Our DFT code (r2SCAN) run on TiC/2.5 nm HfO₂/0.7 nm SiO₂ (O-plane vacancies: 3, contact-plane vacancies: 4, 2nd plane: 3 N + 1 O) finished: transistor threshold voltage VTH = -0.393 V, log₁₀ of the gate current density Jg = -3.56 A/cm², effective workfunction = 3.82 eV
VASP (PBE) run on TiN/HfO₂/SiO₂ (t_HfO₂ = 1.2 nm, t_SiO₂ = 0.4 nm, 2 C + 1 N in the O plane) finished: transistor threshold voltage VTH = 0.290 V, Qch/q = 9.73 10¹²/cm², effective workfunction = 4.47 eV
Our DFT code (PBE) run on ZrN-gated HfO₂/SiO₂ bilayer (1.8 nm/0.7 nm) containing 1 cap-plane Sc along with 3 O-plane and 4 contact-plane vacancies finished: transistor threshold voltage VTH = 0.0661 V, log₁₀ of the gate current density Jg = -2.87 A/cm², effective workfunction = 4.27 eV, work of separation = 7.88 J/m²
drift-diffusion with the PBEsol/HSE06 barrier run on HfN/HfO₂ (2.1 nm)/SiO₂ (0.5 nm) with 3 N in the oxygen plane and 4 Mo in the contact plane finished: transistor threshold voltage VTH = 0.289 V